When Hf incorporated on the Ta sublattice (Hf_Ta) in Zr-Ta-Rh compound Zr₂TaRh (#123) (1 out of 8) is calculated with DFT (r2SCAN), the density of states within about 0.4 eV of the Fermi energy is 0.838 states/eV per atom.
We ran hybrid DFT (HSE06) on a neutral vacant Ta site (Va_Ta) in a sheet of tantalum niobium silver sulfide TaNbAgS₄ (28-site supercell) and found that its density of states within about 0.4 eV of the Fermi energy is 0.358 states/eV per atom.
When a neutral Ru vacancy in ScZrRuGa (P4mm) (32-atom cell) is calculated with DFT (r2SCAN), the density of states within about 0.4 eV of the Fermi energy is 0.380 states/eV per atom.
When a neutral Ag-on-Sc antisite in Sc2AgGa (P4/mmm) (32-atom cell) is calculated with HSE12s, the density of states within about 0.4 eV of the Fermi energy is 0.504 states/eV per atom.
We ran DFT (LDA) on As incorporated on the Sn sublattice (As_Sn) (site 2 of 4) in ordered Sn₀.₄Ge₀.₃Si₀.₃ (#44) (12.5% As doping) (remark: doubtful: the average over energy may be far from the value at the Fermi level itself, and can even change the other way) and found that its density of states within about 0.4 eV of the Fermi energy is 0.222 states/eV per atom.
We ran DFT-PBEsol on Sr2CaAl7 (P-4m2) and found that its density of states within about 0.4 eV of the Fermi energy is 0.441 states/eV per atom.
We ran DFT-PBEsol on Cu substituting for Cr in V3Cr2 (I4/mmm) (1 in 10) and found that its density of states within about 0.4 eV of the Fermi energy is 0.971 states/eV per atom.
We ran DFT (r2SCAN) on Sn incorporated on the Sb sublattice (Sn_Sb) in Ti₆CSb (#148) (1 out of 4) and found that its density of states within about 0.4 eV of the Fermi energy is 0.730 states/eV per atom.
When the tin telluride SnTe (#164) is calculated with DFT (r2SCAN), the density of states within about 0.4 eV of the Fermi energy is 0.193 states/eV per atom.
We ran vdW-DF-cx on a neutral Te antisite on the Se site (Te_Se) (site 4 of 4) in Pt₃TeSSe₄ (#156) (36-site supercell) and found that its density of states within about 0.4 eV of the Fermi energy is 0.284 states/eV per atom.
We ran MVS on a neutral vacant Ca site (Va_Ca) in Ca-Zr-Ir compound CaZrIr₂ (#123) (32-site supercell) and found that its density of states within about 0.4 eV of the Fermi energy is 0.362 states/eV per atom.
We ran DFT-PBEsol on a neutral vacant Ir site (Va_Ir) in dysprosium iridium silicide DyIr₂Si₂ (#139) (25-site supercell) and found that its density of states within about 0.4 eV of the Fermi energy is 1.172 states/eV per atom, its spin polarization around the Fermi energy is -69.39 %, its net spin magnetization integrated over the cell is 23.79 μB and its highest spin magnetic moment among all atomic sites is 4.728 μB.